crystal & space group & system & theory & mean electron effective mass [m_e] \\
\hline
CdHgZn2S4 & Cm & -3% biaxial strain in the (100) plane, other dimensions held & AM05 & 0.13 \\